Calculated properties

fluorinated monoclinic HfO2(-111), with 18.3 F per nm², reaction Hf* + 4 F* + 3 CH3OH(g) → Hf vacancy + HfF(OCH3)3(g) + 3 HF(g) at a top Hf atom (originally bonded to 6 F; already out on the surface, 6.3 Å from its lattice site), in a rebuilt form of the surface, 1.31 nm² cell | ωB97M-V//r2SCAN+rVV10 (remark: r2SCAN+rVV10 missed its lab check on which materials etch; the surface has many rebuilt forms, and lower ones may exist; the surface is metastable, as it has a lower form) | overall energy of reaction per atom etched: 3.82 eV
GaF3(01-12) at its fivefold site, reaction Ga* + 3 F* + 3 Htfac(g) → Ga vacancy + Ga(tfac)3(g) + 3 HF(g) (tfac = trifluoroacetylacetonate) at a top Ga atom (originally bonded to 5 F), 2.01 nm² cell | rev-vdW-DF2//r2SCAN+rVV10 (remark: r2SCAN+rVV10 missed its lab check on which materials etch) | overall energy of reaction per atom etched: 2.72 eV